Simulation summary

Fe3Ni4Ga [I4/mmm]
functional: r²SCAN
m(Ni): 0.69 μ_B
m(Ga): -0.05 μ_B

Ni5AgGa4 [P4/mmm]
functional: r²SCAN
nearest-neighbour bond length d(Ni–Ga): 2.42 Å
nearest-neighbour bond length d(Ni–Ag): 2.71 Å

KAc2TaO6 [C2/m]
functional: r²SCAN
Ta 5d orbital occupancy per atom: 2.4
barycentre of the filled part of the Ta 5d band referenced to the valence band edge Ev: -3.11 eV
O 2p orbital occupancy per atom: 4.9
barycentre of the filled part of the O 2p band referenced to the valence band edge Ev: -1.68 eV

Sr2MnScO6 [Fm-3m]
functional: r²SCAN+U
strontium 4d density of states at the Fermi energy per eV per strontium atom: 0.032
manganese 3d density of states at the Fermi energy per eV per manganese atom: 0.005
scandium 3d density of states at the Fermi energy per eV per scandium atom: 0.009
oxygen 2p density of states at the Fermi energy per eV per oxygen atom: 0.41

ordered YSb0.5As0.5 [P63/mmc]
functional: r²SCAN+rVV10
ΔHf: -1.57 eV/atom

CaAgBi [P-62m]
functional: r²SCAN+rVV10
interband ε2 at 3 eV: 20
interband ε2 at 5 eV: 5.2

Nb3SCl7 [P3m1]
functional: r²SCAN+rVV10
electron effective mass mn* (density of states): 5.8 m0
CB effective density of states at 300 K: 3.5e+20 cm^-3
CB1–CB2 separation: 0.68 eV
hole effective mass mh*: 8.0 m0
density of states effective mass of holes: 11 m0
valence band effective density of states Nv at 300 K: 8.7e+20 cm^-3

La2Te5O13 [P-1]
functional: HSE06
calculated minimum direct band gap: 4.38 eV
calculated band gap with SOC: 4.30 eV
calculated spin-orbit-corrected direct band-gap energy: 4.33 eV